When TiN(001) on top of NbC(001) (rock salt type) is calculated with r2SCAN+rVV10, the ideal work of separation (W$_{sep}$) is 1.29 J/m2, the work of adhesion W$_{ad}$ (at most 2γ_metal) is 1.29 J/m2, the contact angle θ is 106 deg and the interface spacing is 2.48 Å.

We ran r2SCAN on AlFe$_3$Mn$_4$ (No. 71) and found that its E$_f$ is -0.1 eV/atom.

We ran r2SCAN+rVV10 with HSE06 band edges on AgCl(100) (Fm$\bar{3}$m)/SrMg$_2$Sb$_2$(0001) (P$\bar{3}$m1) and found that its VBM of AgCl relative to SrMg$_2$Sb$_2$ is -1.44 eV and its CBM of AgCl relative to SrMg$_2$Sb$_2$ is -0.379 eV.

When ThS$_2$(011) (Pnma)/Ge(110) (Fd$\bar{3}$m) is calculated with r2SCAN+rVV10 with HSE06 band edges, the VBM of ThS$_2$ relative to Ge is -1.85 eV and the CBM of ThS$_2$ relative to Ge is -0.877 eV.

When the Ag(100) (Fm$\bar{3}$m)/SrTe(100) (Fm$\bar{3}$m) contact is calculated with r2SCAN+rVV10 with HSE06 band edges (remark: this method failed a lab check: a barrier's change between two metals on one substrate), the Schottky barrier height for electrons is 0.644 eV and the Schottky barrier height for holes is 1.55 eV.

We ran r2SCAN+rVV10 on P6/mmm YB2(10-11) on Pnma TiSi(110), fit 3 and found that its separation work is 2.53 J/m2, its closest atomic contact across the interface is 1.99 Å and its contact potential difference V$_{CPD}$ is -1.17 eV.

When AlN(11$\bar{2}$0) (P6$_3$mc) deposited on MgSiN$_2$(010) (Pna2$_1$) is calculated with r2SCAN+rVV10, the separation work is 4.89 J/m2, the closest atomic contact across the interface is 1.78 Å and the interface dipole barrier is 0.424 eV.

We ran r2SCAN+rVV10 on KLaO$_2$(0001) (R$\bar{3}$m) deposited on WSe$_2$(0001) (P6$_3$/mmc) and found that its separation work is 0.228 J/m2, its closest atomic contact across the interface is 3.27 Å and its interface dipole barrier is -1.83 eV.